DFT-PBEsol gives a (10-10)-oriented trigonal HfN3Zr2 surface in P-3m1 (5.6 Å thick) a surface energy of 2.85 J m⁻².